{"formula": "Ge3SSe2", "sg": "P-3m1", "xc": "PET-MAD-S 1.6 (machine-learned potential)", "Hill shear modulus [GPa]": 36.17, "Young's modulus (Voigt–Reuss–Hill average) [GPa]": 89.66, "elastic constant C11 [GPa]": 103.5, "elastic constant C12 [GPa]": 26.38, "elastic constant C13 [GPa]": 42.65, "elastic constant C33 [GPa]": 85.72}
{"formula": "Ag5AsInO6", "sg": "P312", "xc": "SevenNet-0 (machine-learned potential)", "Hill shear modulus [GPa]": 29.19, "Young's modulus (Voigt–Reuss–Hill average) [GPa]": 80.69, "elastic constant C11 [GPa]": 162.9, "elastic constant C12 [GPa]": 91.91, "elastic constant C13 [GPa]": 80.97, "elastic constant C33 [GPa]": 196.6}
{"formula": "Co11Ru", "sg": "Pmm2", "xc": "MACE-MPA-0 (machine-learned potential)", "Hill shear modulus [GPa]": 97.53, "Young's modulus (Voigt–Reuss–Hill average) [GPa]": 252.4}
{"formula": "hexagonal vanadium diboride", "xc": "PET-OMat-S (machine-learned potential)", "Hill shear modulus [GPa]": 232.6, "Young's modulus (Voigt–Reuss–Hill average) [GPa]": 544.4, "elastic constant C11 [GPa]": 659.2, "elastic constant C12 [GPa]": 117.4, "elastic constant C13 [GPa]": 117.2, "elastic constant C33 [GPa]": 478.9, "experimental value": "Young's modulus = 510 GPa"}
{"formula": "LaO2STi", "sg": "P4/mmm", "xc": "PET-OMat-S (machine-learned potential)", "Hill shear modulus [GPa]": 45.72, "Young's modulus (Voigt–Reuss–Hill average) [GPa]": 123.2, "elastic constant C11 [GPa]": 265.8, "elastic constant C12 [GPa]": 150.2, "elastic constant C13 [GPa]": 51.25, "elastic constant C33 [GPa]": 213.1}
{"formula": "zinc tin trioxide (ZnSnO3)", "sg": "R32", "xc": "MACE-MPA-0 (machine-learned potential)", "Hill shear modulus [GPa]": 49.77, "Young's modulus (Voigt–Reuss–Hill average) [GPa]": 135.1, "elastic constant C11 [GPa]": 246.5, "elastic constant C12 [GPa]": 141.6, "elastic constant C13 [GPa]": 101.0, "elastic constant C33 [GPa]": 238.2}
{"formula": "WZn3", "sg": "Pm-3m", "xc": "SevenNet-0 (machine-learned potential)", "Hill shear modulus [GPa]": 35.78, "Young's modulus (Voigt–Reuss–Hill average) [GPa]": 98.97, "elastic constant C11 [GPa]": 175.3, "elastic constant C12 [GPa]": 124.2, "elastic constant C44 [GPa]": 44.81, "Hill-averaged Poisson ratio": 0.383}
{"formula": "ZrWSe2S2", "sg": "P3m1", "xc": "GFN1-xTB (tight binding)", "remark": "doubtful: it relaxed to a cell whose proportions differ from the given one's by over 8%", "Hill shear modulus [GPa]": 23.00, "Young's modulus (Voigt–Reuss–Hill average) [GPa]": 60.41, "elastic constant C11 [GPa]": 136.3, "elastic constant C12 [GPa]": 50.52, "elastic constant C13 [GPa]": 18.06}
{"formula": "wurtzite GeSi", "sg": "P6_3mc", "xc": "Tersoff (force field)", "Hill shear modulus [GPa]": 56.95, "Young's modulus (Voigt–Reuss–Hill average) [GPa]": 140.1, "relative energy vs. the Cm polymorph [meV atom⁻¹]": 0.95}
{"formula": "Ge2O8SiSn", "sg": "Pmmm", "xc": "MACE-MPA-0 (machine-learned potential)", "Hill shear modulus [GPa]": 122.8, "Young's modulus (Voigt–Reuss–Hill average) [GPa]": 308.2, "Hill-averaged Poisson ratio": 0.255, "longitudinal sound speed in the polycrystalline material [km s⁻¹]": 8.023, "aggregate shear-wave velocity V_S [km s⁻¹]": 4.603, "Debye temperature Θ_D from the average sound velocity [K]": 706.0}
{"formula": "AsGa2P", "sg": "R3m", "case": "on the lattice of In2PAs", "xc": "PBE", "remark": "doubtful", "Hill shear modulus [GPa]": 28.77, "Young's modulus (Voigt–Reuss–Hill average) [GPa]": 55.59, "elastic constant C11 [GPa]": 56.54, "elastic constant C12 [GPa]": -0.76, "elastic constant C13 [GPa]": -3.65, "elastic constant C33 [GPa]": 59.28}
{"formula": "CaMg2Sb2", "sg": "P-3m1", "xc": "r2SCAN", "Hill shear modulus [GPa]": 29.32, "Young's modulus (Voigt–Reuss–Hill average) [GPa]": 71.84, "elastic constant C11 [GPa]": 86.74, "elastic constant C12 [GPa]": 29.29, "elastic constant C13 [GPa]": 21.87}
{"formula": "Ga8Se7Te", "sg": "P3m1", "xc": "PET-OMat-S+D3(BJ) (machine-learned potential)", "Hill shear modulus [GPa]": 17.78, "Young's modulus (Voigt–Reuss–Hill average) [GPa]": 44.64, "elastic constant C11 [GPa]": 86.81, "elastic constant C12 [GPa]": 24.61, "elastic constant C13 [GPa]": 10.32, "elastic constant C33 [GPa]": 37.66}
{"formula": "Ge8S3Se5", "sg": "C2/m", "xc": "PET-OMat-S (machine-learned potential)", "Hill shear modulus [GPa]": 33.24, "Young's modulus (Voigt–Reuss–Hill average) [GPa]": 83.38, "Hill-averaged Poisson ratio": 0.254, "longitudinal sound speed in the polycrystalline material [km s⁻¹]": 4.442, "aggregate shear-wave velocity V_S [km s⁻¹]": 2.550, "Debye temperature Θ_D from the average sound velocity [K]": 302.0}
{"formula": "CsInPb2F6", "sg": "R3", "xc": "PBE", "Hill shear modulus [GPa]": 9.04, "Young's modulus (Voigt–Reuss–Hill average) [GPa]": 23.63, "elastic constant C11 [GPa]": 40.12, "elastic constant C12 [GPa]": 24.23, "elastic constant C13 [GPa]": 13.00}
{"formula": "F4GaLi", "sg": "P-43m", "xc": "PBE", "Hill shear modulus [GPa]": 13.34, "Young's modulus (Voigt–Reuss–Hill average) [GPa]": 36.05, "elastic constant C11 [GPa]": 46.24, "elastic constant C12 [GPa]": 37.57, "elastic constant C44 [GPa]": 27.01}
{"formula": "C5Hf4Ti", "sg": "R-3m", "xc": "SevenNet-l3i5 (machine-learned potential)", "Hill shear modulus [GPa]": 174.6, "Young's modulus (Voigt–Reuss–Hill average) [GPa]": 422.4, "elastic constant C11 [GPa]": 475.3, "elastic constant C12 [GPa]": 126.3, "elastic constant C13 [GPa]": 135.3, "elastic constant C33 [GPa]": 437.5}
{"formula": "marcasite-type FeSe2", "sg": "Pnnm", "xc": "LDA", "Hill shear modulus [GPa]": 108.8, "Young's modulus (Voigt–Reuss–Hill average) [GPa]": 261.1, "Hill-averaged Poisson ratio": 0.200, "longitudinal sound speed in the polycrystalline material [km s⁻¹]": 6.205, "aggregate shear-wave velocity V_S [km s⁻¹]": 3.801}
{"formula": "CaHf2O6Pb", "sg": "P4/mmm", "xc": "SevenNet-l3i5 (machine-learned potential)", "Hill shear modulus [GPa]": 83.21, "Young's modulus (Voigt–Reuss–Hill average) [GPa]": 214.0, "elastic constant C11 [GPa]": 334.4, "elastic constant C12 [GPa]": 81.88, "elastic constant C13 [GPa]": 83.18, "elastic constant C33 [GPa]": 335.0}
{"formula": "La2NP", "sg": "P4/mmm", "case": "on the lattice of Y2PN", "xc": "MACE-MPA-0 (machine-learned potential)", "Hill shear modulus [GPa]": 62.72, "Young's modulus (Voigt–Reuss–Hill average) [GPa]": 168.5, "elastic constant C11 [GPa]": 258.9, "elastic constant C12 [GPa]": 198.3, "elastic constant C13 [GPa]": 82.32, "elastic constant C33 [GPa]": 370.1}
{"formula": "Br2IK3", "sg": "P-3m1", "xc": "MACE-MPA-0 (machine-learned potential)", "Hill shear modulus [GPa]": 6.27, "Young's modulus (Voigt–Reuss–Hill average) [GPa]": 16.06, "elastic constant C11 [GPa]": 19.75, "elastic constant C12 [GPa]": 7.15, "elastic constant C13 [GPa]": 9.32, "elastic constant C33 [GPa]": 18.92}
{"formula": "InN6Sc4Y", "sg": "Pm", "xc": "MACE-MPA-0 (machine-learned potential)", "Hill shear modulus [GPa]": 128.6, "Young's modulus (Voigt–Reuss–Hill average) [GPa]": 310.5, "Hill-averaged Poisson ratio": 0.207, "longitudinal sound speed in the polycrystalline material [km s⁻¹]": 8.128, "aggregate shear-wave velocity V_S [km s⁻¹]": 4.939, "Debye temperature Θ_D from the average sound velocity [K]": 704.3}
{"formula": "TiRh2Al", "sg": "P4/mmm", "xc": "MACE-MPA-0 (machine-learned potential)", "remark": "doubtful: the cell is unstable against strain in DFT", "Hill shear modulus [GPa]": 47.70, "Young's modulus (Voigt–Reuss–Hill average) [GPa]": 132.2, "elastic constant C11 [GPa]": 279.2, "elastic constant C12 [GPa]": 123.8, "elastic constant C13 [GPa]": 179.6, "elastic constant C33 [GPa]": 208.2}
{"formula": "copper (Cu)", "sg": "Fm-3m", "xc": "PBE", "remark": "doubtful", "Hill shear modulus [GPa]": 52.94, "Young's modulus (Voigt–Reuss–Hill average) [GPa]": 142.3, "elastic constant C11 [GPa]": 188.6, "elastic constant C12 [GPa]": 134.0, "elastic constant C44 [GPa]": 82.23, "Hill-averaged Poisson ratio": 0.344, "experimental value": "shear modulus = 46.4 GPa (fcc), Young's modulus = 120 GPa (293 K, soft), C11 = 169 GPa (fcc), C12 = 122.5 GPa (fcc), C44 = 75 GPa (cubic, single crystal, 298 K), Poisson's ratio = 0.343 (annealed)"}
{"formula": "Ga6PSb5", "sg": "Cm", "xc": "PET-OMAD-S (machine-learned potential)", "Hill shear modulus [GPa]": 28.03, "Young's modulus (Voigt–Reuss–Hill average) [GPa]": 71.23, "Hill-averaged Poisson ratio": 0.271, "empirically predicted hardness H_V [GPa]": 4.233, "longitudinal sound speed in the polycrystalline material [km s⁻¹]": 4.048, "aggregate shear-wave velocity V_S [km s⁻¹]": 2.270}
{"formula": "C2NbSi", "sg": "P3m1", "xc": "SevenNet-l3i5 (machine-learned potential)", "Hill shear modulus [GPa]": 56.57, "Young's modulus (Voigt–Reuss–Hill average) [GPa]": 154.5, "elastic constant C11 [GPa]": 291.9, "elastic constant C12 [GPa]": 129.4, "elastic constant C13 [GPa]": 143.2, "elastic constant C33 [GPa]": 312.2}
{"formula": "Cl3NSr3", "sg": "Pm-3m", "xc": "PET-OMat-S+D3(BJ) (machine-learned potential)", "Hill shear modulus [GPa]": 30.43, "Young's modulus (Voigt–Reuss–Hill average) [GPa]": 74.57, "elastic constant C11 [GPa]": 112.1, "elastic constant C12 [GPa]": 11.83, "elastic constant C44 [GPa]": 21.51, "Hill-averaged Poisson ratio": 0.225}
{"formula": "Co7Mo3Ti3", "sg": "R3m", "xc": "EAM (force field)", "Hill shear modulus [GPa]": 67.35, "Young's modulus (Voigt–Reuss–Hill average) [GPa]": 177.6, "elastic constant C11 [GPa]": 290.3, "elastic constant C12 [GPa]": 126.0, "elastic constant C13 [GPa]": 97.84, "elastic constant C33 [GPa]": 249.8}
{"formula": "CaF2-type platinum dialuminide", "xc": "SevenNet-0 (machine-learned potential)", "Hill shear modulus [GPa]": 27.79, "Young's modulus (Voigt–Reuss–Hill average) [GPa]": 77.63, "elastic constant C11 [GPa]": 150.3, "elastic constant C12 [GPa]": 112.3, "elastic constant C44 [GPa]": 35.87, "Hill-averaged Poisson ratio": 0.397}
{"formula": "AlGaSb2", "sg": "P-4m2", "xc": "r2SCAN+rVV10", "Hill shear modulus [GPa]": 33.38, "Young's modulus (Voigt–Reuss–Hill average) [GPa]": 83.69, "elastic constant C11 [GPa]": 107.1, "elastic constant C12 [GPa]": 21.75, "elastic constant C13 [GPa]": 41.08}
{"formula": "Cd2Mg3S8Zn3", "sg": "Cmm2", "xc": "PET-OMat-S (machine-learned potential)", "Hill shear modulus [GPa]": 22.90, "Young's modulus (Voigt–Reuss–Hill average) [GPa]": 60.81, "Hill-averaged Poisson ratio": 0.328, "longitudinal sound speed in the polycrystalline material [km s⁻¹]": 5.102, "aggregate shear-wave velocity V_S [km s⁻¹]": 2.583, "Debye temperature Θ_D from the average sound velocity [K]": 304.5}
{"formula": "Cu2GaInO5", "sg": "P6_3/mmc", "xc": "SevenNet-l3i5 (machine-learned potential)", "Hill shear modulus [GPa]": 29.22, "Young's modulus (Voigt–Reuss–Hill average) [GPa]": 82.01, "elastic constant C11 [GPa]": 176.4, "elastic constant C12 [GPa]": 130.9, "elastic constant C13 [GPa]": 121.8, "elastic constant C33 [GPa]": 171.5}